Simulation summary

According to PBEsol on HSE06 geometries, Pd<sub>Al</sub> in wurtzite AlN [P6<sub>3</sub>mc] (charge 0, spin 3/2, about C3v symmetry, nucleus: Al with 4 N at 1.88 to 1.89 Å, 3.11 Å from the atom with the most spin, mean of 3 alike) (remark: the isotropic part lacks core polarization) has a ²⁷Al Fermi contact coupling A<sub>iso</sub> of -0.08 MHz and a ²⁷Al dipolar hyperfine coupling b (A<sub>∥</sub> = a<sub>iso</sub> + 2b) of 0.52 MHz.